We ran r²SCAN+rVV10 on amorphous Hf62Sr38 oxynitride with 20% N (remark: a learned potential made the glass; this method failed its lab check; its conductivities tend to be low) and found that its AF thermal conductivity at 600 K is 0.757 W/(m K).